Simulation summary

Task: estimate the r2SCAN ΔSCF on r2SCAN+rVV10 geometries result for a surface Ir atom (bonded to 9 Ir, and to Si of the adsorbate; 1.2 Å below the adsorbate-free surface's top heavy atom) beside reacted SiH2I2 (split into HISi (on Ir and O), OH (with O from the slab, with no bond to the surface) and I (on Ir)) on Ir(111) slab with a p(2×2) array of O adatoms in threefold fcc positions (¼ monolayer) (coverage 0.98 per nm²) (remark: its lab check passed, but had no case like this; other products may be lower).
Answer: Ir 4f7/2 BE (vs. EF, one-point calibration to experiment) 60.66 eV, Ir 4f7/2 chemical shift referenced to the substrate's own Ir 4f7/2 line -0.15 eV, Ir 4f7/2 core-level shift excluding final-state screening, relative to the same line of the substrate -0.37 eV and final-state (screening) contribution to the Ir 4f7/2 binding energy shift from the substrate line 0.22 eV